- ordered GaAs₀.₇₅P₀.₂₅ (#215): r2SCAN+rVV10 r2SCAN-BTE κ_l ∥ a at 300 K 39.45 W m⁻¹ K⁻¹, b-axis κ_l at T = 300 K obtained by solving the BTE with the r²SCAN functional 39.45 W m⁻¹ K⁻¹, phonon thermal conductivity along the c axis at 300 K from r2SCAN Boltzmann transport calculations 39.45 W m⁻¹ K⁻¹, MFP below which phonons contribute 50% of κ_lat at 300 K (r²SCAN, BTE) 377.4 nm, r2SCAN-BTE orientationally averaged lattice thermal conductivity at 300 K in the isotopically pure limit 40.16 W m⁻¹ K⁻¹, four-phonon contribution to the total scattering rate of heat-carrying phonons at 300 K (BTE, r2SCAN) 9.0 %